First-principles data

Compound	Symmetry	System	Theory	Remark	Result
In-substitutional As in freestanding ML InSe	-	-	r2SCAN+rVV10	a lower bound, as the guest's own compounds aren't counted; not checked against measurements	E_form (neutral, In-rich, solid As reservoir) 2.35 eV; E_form (neutral, Se-rich, solid As reservoir) 1.15 eV
gaseous BCl3(NCMe)⁻	-	doublet, anion of: (acetonitrile)trichloroboron	ωB97X-D3(BJ)	-	distance between the central B atom and a coordinating Cl atom 1.875 angstrom; d(B–N) 1.504 angstrom; chlorine–boron–chlorine angle 109 deg; smallest chlorine–boron–nitrogen angle 108 deg; largest Cl–B–N bond angle 113 deg
A-type lanthanum oxide	-	oxygen self-interstitial, charge +1, spin 1/2, about Ci symmetry, nucleus: La with 7 O at 2.28 to 2.73 Å, 2.55 Å from the atom with the most spin, mean of 2 alike	HSE06 hybrid DFT	this charge is never the stable one	Voronoi spin population of the atom 0.009 electrons; net s-electron spin within the atom's projector augmented-wave sphere 0.001 electrons; site-projected net spin of p character (PAW sphere) 0.008 electrons; d-orbital spin population in the atom's PAW sphere -0.001 electrons; f-orbital spin population in the atom's PAW sphere 0.001 electrons
SiCl₄/β-Si₃N₄(10-10) adsorption system with site densities of 4.5 per nm² for NH₂ and 4.5 per nm² for NH	-	molecular adsorption, coverage 0.76 nm⁻²	RPA+rSE@PBEsol//r2SCAN+rVV10	not checked against measurements	adsorption energy, negative when adsorption is favourable -0.77 eV
process VF₄(g) + e⁻ → VF₃(g) + F⁺(g) + 2e⁻	-	-	B2GP-PLYP-D3(BJ)//ωB97X-D3(BJ)	not checked against measurements; a structure keeps a stray imaginary mode	0 K thermochemical threshold energy 22.01 eV
monoclinic hafnium oxide	P2₁/c	lanthanum-hydrogen pair (La_Hf–Hᵢ), spin magnetic moments of 0 and 1 μB in charge states 0 and -1, respectively	HISS	one charge is never the lowest (negative U); this method missed its lab check	(−/0) acceptor level above the valence band 6.35 eV; (−/0) acceptor level below the conduction band 0.23 eV
RuAl(110) (clean surface)	-	surface Ru atom (bonded to 6 Al and 4 Ru, and to N of the adsorbate; 0.2 Å above the adsorbate-free surface's top heavy atom) beside intact adsorbed HNMe2, coverage = 1.00/nm2	r2SCAN ΔSCF on r2SCAN+rVV10 geometries	its lab check passed, but had no case like this	Ru 3d5/2 relative binding energy (substrate line set to zero) 0.23 eV; Ru 3d5/2 BE shift from the substrate line (initial-state part only) 0.36 eV; Ru 3d5/2 final-state shift vs. the substrate line -0.13 eV
SiBr₂Cl* → SiBr₂* + Cl* on the Si-terminated tetragonal MoSi₂(112) surface	-	-	harmonic transition-state theory on RPBE//rev-vdW-DF2	the saddle has no imaginary mode on a rigid slab	log10 k_fwd (s⁻¹) at 200 °C 6.8; log10 k_fwd (s⁻¹) at 300 °C 7.8; log10 k_fwd (s⁻¹) at 400 °C 8.5; lg(k_rev/s⁻¹) at 300 °C, site-normalised, unit coverages 5.8
the gas-phase dissociative ionization e⁻ + HfCl(OMe)3 → Hf(OMe)3 + Cl⁺ + 2 e⁻	-	-	B2GP-PLYP-D3(BJ)//ωB97X-D3(BJ)	not checked against measurements	0 K thermochemical threshold energy 18.32 eV
RuO* → Ru* + O* on Ru(10-11)	-	-	harmonic transition-state theory on r2SCAN+rVV10//rev-vdW-DF2	the same calculation in rev-vdW-DF2 missed its lab check on barriers	log10 k_fwd (s⁻¹) at 200 °C 10.4; log10 k_fwd (s⁻¹) at 300 °C 10.9; log10 k_fwd (s⁻¹) at 400 °C 11.2; lg(k_rev/s⁻¹) at 300 °C, site-normalised, unit coverages 8.5
the reaction Al(CH3)Cl2* → AlCl2* + CH3* on W(110)	-	-	harmonic transition-state theory on rev-vdW-DF2	this method missed its lab check on barriers; no saddle, as the path falls straight to the products	log10 k_fwd (s⁻¹) at 200 °C 9.1; log10 k_fwd (s⁻¹) at 300 °C 9.6; log10 k_fwd (s⁻¹) at 400 °C 9.9; base-10 logarithm of the reactive sticking coefficient at 300 °C 0.0
Si(100)-(2×1), with one H on each dimer atom	-	etch step H2O2(g) → H2O (near the surface, with no covalent bond to it) + O (on the site's own Si and its neighbour Si), with the surface's Si-Si (the named bond) parted (the first reaction of H2O2 near the Si-Si dimer bond of (*Ge)(*Si)(*SiH)SiH; Ge in place of one of the site's Si neighbours), 1.18 nm² cell	HSE06-D3(BJ)//r2SCAN+rVV10 with a CCSD(T) cluster correction	not checked against measurements	adsorption energy before reaction (negative if bound) -0.21 eV; reaction energy referenced to the separated reactants -5.53 eV
reaction Ir(CH2CHCHCH2)Cp(g) + 47/2 H2O2(g) → Ir(s) + 9 CO2(g) + 29 H2O(g)	-	-	ωB97M(2) with measured sublimation enthalpies	the same calculation in ωB97M-V missed its lab check	change in enthalpy on reaction, ΔH, at 298 K -78.54 eV
a-In-Ga-O (cation ratio In:Ga = 1:5)	-	O atom (bonded to 3 Ga at 1.85 to 1.98 Å) (the higher in coupling of 2 such), pristine, quenched model 1	r2SCAN meta-GGA	such values missed their lab check; a learned potential made the glass	¹⁷O NMR quadrupolar coupling parameter C_Q 5.86 MHz; electric field gradient asymmetry parameter 0.55
oxidation of the Si–H bond in Si(OH)F₂-H by H₂O₂ in aqueous solution	-	1 M etchant, +3 explicit H2O, multi-step oxidation	r2SCAN-D4/SMD//B3LYP-D4	this method missed its lab check; the change with temperature is unreliable	log10 of the Eyring rate constant per bond (s⁻¹) at 80 °C and 1 M etchant 4.1
superlattice of alternating rutile TiO₂ and ZrO₂ layers in the (001) orientation	-	5 and 1 cation planes in turn, stress-free, space group Cmcm	DFT (PBEsol)	not checked against measurements; the rutile cell can't hold a distortion that may lower it	minimum Γ-point optical phonon wavenumber (36-atom cell, without LO/TO splitting) 24 cm-1; highest optic-mode wavenumber at the Brillouin-zone centre (cell of 36 atoms, LO–TO splitting omitted) 794 cm-1